{"formula": "tetragonal Ca3Ga2O6", "sg": "I4/mmm", "xc": "AM05", "mean electronic relative permittivity": 4.041, "long-wavelength refractive index (mean over directions)": 2.010, "birefringence (extraordinary less ordinary index)": -0.058}
{"formula": "cubic BeSiB", "sg": "F-43m", "xc": "r²SCAN+SOC", "density of states within about 0.2 eV of the Fermi level [states/eV per atom]": 0.341, "mean Fermi velocity [10⁵ m/s]": 10.33, "Drude plasma energy (mean over directions) [eV]": 10.27, "resistivity times mean free path, ρλ (mean over directions) [10⁻¹⁶ Ω m²]": 5.226}
{"formula": "cubic TiPdZnIn", "sg": "F-43m", "xc": "BEEF-vdW", "density of states within about 0.2 eV of the Fermi level [states/eV per atom]": 0.597, "mean Fermi velocity [10⁵ m/s]": 3.517}
{"formula": "orthorhombic SiCN2", "sg": "Pmn21", "xc": "AFQMC", "cohesive energy [eV/atom]": 5.540}
{"formula": "tetragonal DyCoSi", "sg": "P4/nmm", "xc": "MS0", "density of states within about 0.2 eV of the Fermi level [states/eV per atom]": 1.612, "spin polarisation near the Fermi level [%]": -63.22, "largest spin moment on one atom [μB]": 4.784}
{"formula": "trigonal In5AlN6", "sg": "P31m", "xc": "hybrid DFT (HSE06)", "volume [Å³ per atom]": 14.5}
{"formula": "cubic RhRuAl2", "sg": "Fm-3m", "case": "constrained to the RhCoAl2 lattice", "xc": "hybrid DFT (HSE06)", "density of states within about 0.2 eV of the Fermi level [states/eV per atom]": 0.184, "mean Fermi velocity [10⁵ m/s]": 12.03}
{"formula": "tetragonal SrMg5N2Sb2", "sg": "I4/mmm", "xc": "DFT (r2SCAN)", "mean lattice thermal conductivity at 300 K [W/(m K)]": 3.903, "lattice thermal conductivity across the c axis at 300 K [W/(m K)]": 4.229, "lattice thermal conductivity along the c axis at 300 K [W/(m K)]": 3.251, "mean lattice thermal conductivity at 300 K with a single isotope of each element [W/(m K)]": 3.940}
{"formula": "Ti2NbCN2", "sg": "Imm2", "xc": "DFT (r2SCAN)", "energy of formation [eV per atom]": -1.47}
{"formula": "monoclinic Pb2ZnO2Cl2", "sg": "C2/m", "xc": "r²SCAN+rVV10", "calculated band gap [eV]": 2.90}
{"formula": "rhombohedral Ca2CdSeO6", "sg": "R-3", "xc": "CHGNet 0.3.0+D3(BJ) (machine-learned potential)", "volume [Å³ per atom]": 12.2}
{"formula": "tetragonal Mn3Co4Si", "sg": "I4/mmm", "xc": "PET-OMat-S (machine-learned potential)", "remark": "without LO-TO splitting", "top optical phonon [cm⁻¹]": 338}
{"formula": "theta-Al2O3", "sg": "C2/m", "case": "+1.6% uniaxial strain along [100]", "xc": "DFT (r2SCAN)", "lowest optical phonon at the zone centre (negative if imaginary) [cm⁻¹]": 193.6, "mean lattice thermal conductivity at 300 K [W/(m K)]": 39.22, "mean lattice thermal conductivity at 300 K with a single isotope of each element [W/(m K)]": 39.28, "experiment": "unstrained Al2O3 (alumina): thermal conductivity = 35 W/(m K)"}
{"formula": "A15 vanadium-gallium", "case": "+1.5% (001) biaxial strain", "xc": "hybrid DFT (HSE06)", "density of states within about 0.2 eV of the Fermi level [states/eV per atom]": 0.981, "energy relative to the unstrained cell [meV/atom]": -4.045, "mean in-plane stress, positive in tension [GPa]": 0.206}
{"formula": "tetragonal TaSiP", "sg": "P4/nmm", "case": "constrained to the TaSiAs lattice", "xc": "DFT (r2SCAN)", "density of states within about 0.2 eV of the Fermi level [states/eV per atom]": 0.237, "Drude plasma energy (mean over directions) [eV]": 2.523, "Drude plasma energy (in the basal plane) [eV]": 2.569, "Drude plasma energy (along c) [eV]": 2.427, "resistivity times mean free path, ρλ (mean over directions) [10⁻¹⁶ Ω m²]": 33.53, "resistivity times mean free path, ρλ (in the basal plane) [10⁻¹⁶ Ω m²]": 31.40}
{"formula": "trigonal CsSrInBr6", "sg": "P312", "xc": "optB88-vdW", "remark": "doubtful: it relaxed to a cell whose proportions differ from the given one's by over 8%", "elastic constant C13 [GPa]": 9.21, "elastic constant C33 [GPa]": 7.94, "elastic constant C44 [GPa]": 6.35, "Poisson's ratio (Hill average)": 0.356, "longitudinal speed of sound in a polycrystal [km/s]": 2.082, "transverse speed of sound in a polycrystal [km/s]": 0.984}